HSE06 (relaxed in HSE06) gives one added water molecule (whole or as two hydroxyls) in amorphous In-Ga-Zn oxide (In:Ga:Zn = 1:4:1) (Fermi level at the conduction band minimum, against water vapour) (remark: a learned potential made the glass; not checked against measurements, and a related check on crystals missed; without dispersion) a SD of ΔH_f over void-adjacent sites, q = 0, 2 OH of 0.35 eV and a site-to-site standard deviation of the formation energy at void-adjacent sites for the undissociated molecule, q = 0 of 0.23 eV.